Calculated properties

## Ag2CdGeTe2Se2 in C2, no. 5
PBEsol results
energy of formation: -0.18 eV per atom

## Hg2Zn3S3Se2 in R3m, no. 160
r2SCAN+rVV10+SOC results
energy of formation: -0.63 eV per atom

## cesium potassium niobium oxide CsKNb2O6 in R3m, no. 160
PBEsol results
energy of formation: -2.49 eV per atom

## FeSi (iron monosilicide) in Pm-3m, no. 221
RPA@r2SCAN results
energy of formation: -0.31 eV per atom
experiment: FeSi (P213): formation enthalpy = -80.6 kJ/mol (298 K)

## Sr3Be3SbAs2H3 in R3, no. 146
PET-OMAD-S (machine-learned potential) results
energy of formation: -0.71 eV per atom

## MgIn4As4Se in R3m
r2SCAN results
energy of formation: -0.57 eV per atom

## silver tantalum oxide Ag7TaO6 in R3, no. 146
PBEsol results
energy of formation: -0.65 eV per atom

## Rb2Mg2AsBi in P4mm, no. 99
HSE06 results
energy of formation: -0.65 eV per atom